Simulation summary

When the 180° domain wall on (100) in polar orthorhombic (Pca21) ZrO2 (with the tetragonal pattern kept and the polar layers in register, at -1% biaxial strain across the polar axis) is calculated with HSE06 on r2SCAN+rVV10 geometries (remark: not checked against measurements), the calculated bandgap energy (of a single domain, on the supercell's k-mesh) is 5.52 eV, the calculated bandgap energy (with the walls, on the supercell's k-mesh) is 5.47 eV, the VBM energy measured from the VBM of a single domain is 0.03 eV and the conduction-band edge shift relative to a single domain is -0.02 eV.

We ran r2SCAN ΔSCF on r2SCAN+rVV10 geometries on an O atom (bonded to H and P; accepting an H bond from O, donating an H bond to O; one of 2 alike) of intact adsorbed BuPO3H2 on dried amorphous SiO2, with strained, exposed Si and 1.4 free OH per nm² (coverage 0.69 per nm²) (remark: its lab check passed, but had no case like this; one small patch, and a learned potential made the glass; the surface is metastable, as it has a lower form; at best metastable, as a reacted form is lower) and found that its O 1s core-level binding energy (CLBE, from the surface's pre-adsorption vacuum level, aligned to one measured peak) is 539.48 eV, its O 1s binding energy shift relative to the substrate peak is 1.31 eV, its O 1s CLS in the initial-state approximation, relative to the substrate peak is 1.29 eV and its final-state contribution to the O 1s core-level shift relative to the substrate peak is 0.02 eV.

We ran r2SCAN + a Boltzmann size-effect model on C40 NbSi2 (P6222) ((10-10) top surface, current in that plane and perpendicular to [-12-10], single crystal with fully diffuse surfaces) (remark: not checked against measurements; its bulk resistivity comes from a calculation that missed its lab check) and found that its ρ_film (5 nm, 295 K) is 31.0 micro-ohm cm, its ρ_film (10 nm, 295 K) is 25.9 micro-ohm cm and its ρ_film (20 nm, 295 K) is 23.5 micro-ohm cm.

When gaseous NbF4Cl⁺ (doublet, cation of: chlorotetrafluoroniobium) is calculated with ωB97X-D3(BJ), the largest ∠F–Nb–F is 117 °.

When ZnO (P63mc) with Ge on 2.78% of the Zn sites (1.2×10²¹ cm⁻³) (periodic array of neutral dopants, at the undoped r2SCAN lattice, no spin-orbit coupling) is calculated with TASK on r2SCAN geometries (remark: the same calculation in HSE06 missed its lab check), the calculated band gap change of the undoped host at the same electron concentration in a jellium background is -0.130 eV, the optical band gap widening (undoped host, same electron concentration, jellium background) is 1.732 eV, the optical mass m_opt with the donors replaced by host atoms and jellium at the same free-electron count is 0.540 mₑ and the unscreened plasma energy ħω_p of the undoped host at the same electron density in jellium is 2.45 eV.

When a Si dangling bond (backed by three Si, a centre of the Pb family) near the interface of SiO2 on strained Si0.75Ge0.25(110), lattice-matched in-plane to Si (0.9 Å into the Si0.75Ge0.25 from interface 1, total charge 0, reaction: Si• + H2 → Si-H + H) is calculated with HISS (remark: one path at one site in one model; the released atom ends up bonded, not free; the products have a lower arrangement; the same calculation in HSE06 missed its lab check), the back-reaction barrier, E_b,rev is 0.92 eV.

When an In atom (bonded to 5 O; 3.90 Å from the defect) at interstitial H (charge -1; as H on metal; nearest metals In at 1.7 Å, Zn at 1.9 Å, Ga at 2.3 Å, Ga at 2.9 Å and In at 3.3 Å) in amorphous In-Ga-Zn oxide (In:Ga:Zn = 1:3:2) is calculated with r2SCAN meta-GGA (remark: not checked against measurements; a learned potential made the glass; usually not the lowest form at this charge; without the cell's charged background, about 0.2 eV higher per unit of positive charge; with the core hole its sign may differ), the initial-state In 1s core-level shift (CLS) from the mean In binding energy in the defect-free film is 0.27 eV and the ΔE_B(In 1s, initial state) with respect to the same site in the defect-free cell is 0.07 eV.

When one Fe atom on free-standing monolayer 1H-MoSe2 with two neighbouring empty Se columns (at its deepest site) is calculated with r2SCAN+rVV10, the vertical distance from the sheet midplane is 1.36 Å, the atoms-in-molecules (AIM) charge on Fe is 0.48 e, the local magnetic moment on the Fe atom from Hirshfeld partitioning is 3.05 μB, the total spin moment of the cell is 4 μB, the shortest iron–selenium distance is 2.44 Å and the shortest iron–molybdenum distance is 2.49 Å.

We ran r2SCAN+rVV10 on one CO2 molecule in borophosphosilicate glass (BPSG) with 3 B and 2 P atoms per 14 Si atoms (Si28B6P4O75 cell) (at one cell's bottleneck, in a ring of 6 Si, 2 B and 8 O atoms, centred 2.46 Å from the nearest atom of the undisturbed glass, closest contact O to O 2.51 Å, at the transition state) (remark: the glass is a bond-switching model) and found that its harmonic vibrational frequency of the guest's highest mode with the glass atoms frozen is 2470 1/cm, its harmonic vibrational frequency of the guest's 2nd highest mode with the glass atoms frozen is 1390 1/cm, its 3rd highest harmonic frequency of the guest (host atoms fixed) is 610 1/cm, its 4th highest harmonic frequency of the guest (host atoms fixed) is 590 1/cm, its 5th highest harmonic frequency of the guest (host atoms fixed) is 260 1/cm and its 6th highest harmonic frequency of the guest (host atoms fixed) is 240 1/cm.

We ran r2SCAN+rVV10 on r2SCAN geometries on an extra Ru atom in borosilicate glass with four B to 15 Si (charge -1, Fermi level at mid-gap, mean over cells' lowest sites) (remark: not checked against measurements; the glass is a bond-switching model) and found that its incorporation energy with respect to bulk Ru is 6.28 eV and its solution energy relative to a free Ru atom is -0.39 eV.

We ran r2SCAN meta-GGA on a periodically ordered alloy containing 1 Ge_Ga per 8 Ga lattice sites in GaAs (F-43m) (neutral Ga7GeAs8 cell of symmetry F-43m, in tension along [111], other stresses relaxed) and found that its transverse strain ε_⊥ orthogonal to [1-10] and the load under an applied tensile strain of 15% is -2.2 %, its transverse strain ε_⊥ orthogonal to [1-10] and the load under an applied tensile strain of 16.7% is -2.2 %, its transverse strain ε_⊥ orthogonal to [1-10] and the load under an applied tensile strain of 17.5% is -2.3 %, its transverse strain ε_⊥ orthogonal to [1-10] and the load under an applied tensile strain of 18.8% is -2.2 % and its transverse strain ε_⊥ orthogonal to [1-10] and the load under an applied tensile strain of 20% is -2.2 %.

We ran HSE06 hybrid DFT on Ti2Sn3 (Cmce) (r2SCAN structure, axes a < c < b) and found that its Fermi velocity averaged over the Fermi surface is 4.41 ×10⁵ m/s.